DFT results

1. SbO2H5F6 in #2: r2SCAN+rVV10 nearest neighbours (O–H) 0.98 Å, nearest neighbours (H–F) 1.71 Å, nearest neighbours (Sb–F) 1.88 Å
2. Rh3In2S2 in #166: DFT-r2SCAN absorption of a small sphere in water (400 to 700 nm) 16 μm²/μm³, absorption of a small sphere in water (700 to 1350 nm) 4.1 μm²/μm³
3. Cr5Ge3C in #193: DFT-r2SCAN (remark: metallic, and in good metals electrons carry most of the heat) bulk over shear modulus 0.97, longitudinal sound speed 4.90 km/s, transverse sound speed 3.23 km/s, mean sound speed 3.54 km/s, Debye temperature 447 K, minimum lattice thermal conductivity 1.1 W/(m K)
4. Co6IrPt in #187: DFT-r2SCAN elastic constant (C11) 359 GPa, elastic constant (C12) 210 GPa, elastic constant (C13) 148 GPa, elastic constant (C33) 429 GPa, elastic constant (C44) 89.1 GPa